DFT results

According to r²SCAN, Ca$_3$Sn (P6$_3$/m, #176) has an ε$_2$^inter(0.5 eV) of 14, an ε$_2$^inter(0.75 eV) of 13, an ε$_2$^inter(1 eV) of 10, an ε$_2$^inter(1.25 eV) of 13, an ε$_2$^inter(1.5 eV) of 19 and an ε$_2$^inter(2 eV) of 19.
According to r²SCAN, Pd6Sb2P (P-62m) has an ε$_2$^inter(3 eV) of 12 and an ε$_2$^inter(5 eV) of 6.3.